DFT results

Compound, Space group, System, Method, Result
monoclinic Y2SiMoO8, C2, "neutral Mo_i defect, supercell of 24 atoms", HSE, calculated E_LUMO − E_HOMO 1.539 eV; net magnetic moment of the simulation cell (spin only) 2 Bohr magnetons; max. atomic spin moment ms 1.078 Bohr magnetons
cubic Cu5Gd, -, -, EV93, density of states within about 0.4 eV of the Fermi energy 0.477 states/eV per atom; spin polarisation in the vicinity of the Fermi level -7.87 %; max. atomic spin moment ms 6.805 Bohr magnetons
monoclinic TiZrHf3Se10, Cm, "ultrathin sheet, thickness of 2 layers", HSE06+D3, CBM depth below vacuum 5.05 eV
monoclinic SnY4SbS2, P2/m, -, GGA-PBEsol, polycrystalline transverse sound velocity 2.636 km/s; Debye temperature ΘD from the average sound velocity 301.4 K